At the HSE06 hybrid DFT level, Ti2Os (P-3m1) shows a compression modulus of 216 GPa.
According to r2SCAN meta-GGA, BaAg2HfSe2S2 (C2) has a compression modulus of 34 GPa.
At the GGA-PBEsol level, La2InCu (Fm-3m) shows a compression modulus of 54 GPa.
At the GGA-PBEsol level, Ru2Ir2Co (Immm) shows a compression modulus of 339 GPa.
At the HSEsol level, Ag2Pb2BrCl5 (Cm) shows a compression modulus of 18 GPa.
At the PET-OMat-S (machine-learned potential) level, Cu2Al2SeSTe2 (C2) shows a compression modulus of 57 GPa.
According to HISS, Zn3MoN4 (I-42m) has a compression modulus of 170 GPa.
According to PET-MAD-S 1.6+D3(BJ) (machine-learned potential), CsPbSb (P63mc) has a compression modulus of 20 GPa.
At the PET-OMAD-S (machine-learned potential) level, Zr4PtZn (Cmmm) shows a compression modulus of 118 GPa.
According to GGA-PBEsol, Au2InAl3 (P-4m2) has a compression modulus of 105 GPa.
At the MACE-MPA-0 (machine-learned potential) level, Ga4Se3S2 (C2/m) shows a compression modulus of 48 GPa.
According to MACE-MPA-0 (machine-learned potential), RbSrTlCl6 (P312) has a compression modulus of 9 GPa.
According to GGA-PBEsol, Cu2HgPbS4 (I-42m) has a compression modulus of 69 GPa.
According to HSE06 hybrid DFT, Y3Ag2Ga (P4/mmm) has a compression modulus of 67 GPa.
At the PET-OMAD-S (machine-learned potential) level, Sc5AlN6 (P2/m) shows a compression modulus of 206 GPa.
According to HSEsol, BaCaZn2Al2 (P-3m1) has a compression modulus of 45 GPa.
At the SevenNet-l3i5 (machine-learned potential) level, Gd2ScInO (P4/mmm) (remark: not the ground state) shows a compression modulus of 84 GPa.
At the GGA-PBEsol level, AuSn2Sb (R-3m) shows a compression modulus of 70 GPa.
At the MACE-MPA-0 (machine-learned potential) level, RuAl7 (P2/m) shows a compression modulus of 104 GPa.
At the HSE06 hybrid DFT level, Cs2TeF4Br2 (I4/mmm) shows a compression modulus of 11 GPa.
According to r2SCAN meta-GGA, InP (P42/mnm) has a compression modulus of 63 GPa. When InP (F-43m) is measured, the bulk modulus is 72.5 GPa.
At the SevenNet-0 (machine-learned potential) level, TaCu3 (Pm-3m) shows a compression modulus of 177 GPa.
According to SevenNet-l3i5 (machine-learned potential), CaCuNiGa2 (I-4m2) has a compression modulus of 72 GPa.
According to MACE-MPA-0 (machine-learned potential), Ba2ScZrO6 (Fm-3m) has a compression modulus of 123 GPa.
According to GGA-PBEsol, ScZrTi2P2 (I4mm) has a compression modulus of 143 GPa.
According to GGA-PBEsol, HfTi5In2 (Cmmm) has a compression modulus of 115 GPa.
At the PET-OMat-S (machine-learned potential) level, Ta4Ru3 (P6/mmm) shows a compression modulus of 221 GPa.
According to GGA-PBEsol, Sc2GeO (P63/mmc) has a compression modulus of 128 GPa.
According to HSE06 hybrid DFT, BaTi2N3 (Immm) has a compression modulus of 180 GPa.
At the PET-OMAD-S+D3(BJ) (machine-learned potential) level, Lu2Sc2S4Br3Cl (Fmm2) shows a compression modulus of 30 GPa.
According to PET-OMat-S (machine-learned potential), K2Li2SSe (P4mm) has a compression modulus of 25 GPa.
According to PET-OMAD-S (machine-learned potential), CuInGa4Se8 (P-42m) has a compression modulus of 40 GPa.